Computed values

Cu (111), bare, reaction [C6H6N]* + AlCl3 → Cl* + [C6H6N]AlCl2 at a full inhibitor layer of aniline (bound by aniline → C6H6N* + ½ H2; 5.4 per nm²), 1.48 nm² surface unit cell, gas-phase pressure of 10 Pa by transition-state theory on rev-vdW-DF2//r2SCAN+rVV10 (remark: not checked against measurements; a lower path may exist; a surface atom is drawn up, over an unknown barrier; an inhibitor lifts off the surface, over an unknown barrier; from a constrained structure, not a true saddle; includes a rearrangement of the surface; with estimated vibrations) => log10 of the rate constant of the reaction from the adsorbed state in s⁻¹ (250 °C) -11.5